{"formula": "Cl6Cs2PuRb", "sg": "P2_1/c", "xc": "r2SCAN+U", "net magnetic moment μ [μB/atom]": 0.50}
{"formula": "LiEuCu2F8", "sg": "I422", "xc": "r2SCAN", "net magnetic moment μ [μB/atom]": 0.67}
{"formula": "NiRbS3Y", "sg": "P2_1/m", "xc": "r2SCAN+rVV10", "net magnetic moment μ [μB/atom]": 0.00}
{"formula": "FeNbV", "sg": "Amm2", "xc": "r2SCAN", "net magnetic moment μ [μB/atom]": 0.00}